At the vdW-DF2 level, SiMe3Cl adsorbed on bare θ-TaN(0001), ending in Ta (coverage 1.12 per nm², intact) (remark: the surface is metastable, as it has a lower form; at best metastable, as a reacted form is lower in r2SCAN+rVV10) shows a shortest Cl_ads–Ta_surf bond distance of 2.88 angstrom.